Simulation summary

O vacancy near the interface of nitrided SiO2 on 4H-SiC(11-20), 0.6 Å into the amorphous SiO2 from interface 1, at a site bonded to 2 Si; DFT-r2SCAN (remark: one site in one model; the same calculation in HSE06 missed its lab check); effective correlation energy U (charge +1): -0.01 eV; effective correlation energy U (charge 0): 4.38 eV
H interstitial close to the Si(111)/Si3N4 interface, 0.9 Å into the amorphous Si3N4 from interface 1, bonded to 1 N at charge +1, bonded to 1 N at charge -1; TASK (remark: one site in one model; the H stays a proton, with its electrons on the stack's own atoms; the same calculation in HSE06 missed its lab check); effective correlation energy U (charge 0): -0.83 eV
an N vacancy near the interface of Si3N4 on GaN(1-100), 3.5 Å into the amorphous Si3N4 from interface 2, at a site bonded to 3 Si; HISS (remark: one site in one model; the defect moves or rebonds away from this site; the same calculation in HSE06 missed its lab check); effective correlation energy U (charge 0): -0.83 eV
single nitrogen vacancy near the interface of fully strained Al0.5Ga0.5N on (0001)-oriented GaN, 6.0 Å into the Al0.5Ga0.5N from interface 1, the Ga face, (0001), of GaN against Al0.5Ga0.5N, at a site bonded to 2 Al + 2 Ga; DFT-HSE06 (remark: one site in one model; this method missed its lab check); effective correlation energy U (charge +2): -0.19 eV; effective correlation energy U (charge +1): 2.77 eV; effective correlation energy U (charge 0): 0.28 eV
oxygen vacancy near the interface of silicon (001) with Si2N2O, 4.0 Å into the amorphous Si2N2O from interface 1, at a site bonded to 2 Si; TASK (remark: one site in one model; the same calculation in HSE06 missed its lab check); effective correlation energy U (charge +1): -1.43 eV
In_Al defect near the interface between amorphous Al2O3 and the amorphous InGa3Zn2O8 beneath it, 0.0 Å into the amorphous InGa3Zn2O8 from interface 2, at a site bonded to 4 O; HISS (remark: one site in one model; involves a charge at which the stack's own anions bond to each other; not converged with the cell's size; the same calculation in HSE06 missed its lab check); effective correlation energy U (charge +1): -0.30 eV
self-trapped holes (a peroxide at charge +2) in amorphous InGaZnO4 of low density (5.53 g/cm³), on atoms within a few Å of an O site at the top of the valence band, originally bonded to Ga at 1.95 Å, Zn at 1.97 Å, Zn at 2.04 Å, Zn at 2.08 Å; HISS (remark: a learned potential made the glass; not checked against measurements, and a related check on crystals missed; a single hole may be bound too weakly; one site in one model; includes a lasting rearrangement of the glass; a lower form of another sort isn't counted); effective correlation energy U: -1.95 eV
N on O's site in amorphous In-Ga oxide (In:Ga = 1:5), at an O site originally bonded to Ga at 1.84 Å, Ga at 1.91 Å, Ga at 1.95 Å; DFT-r2SCAN (remark: a learned potential made the glass; not checked against measurements, and a related check on crystals missed; a single hole may be bound too weakly; one site in one model); effective correlation energy U: 0.35 eV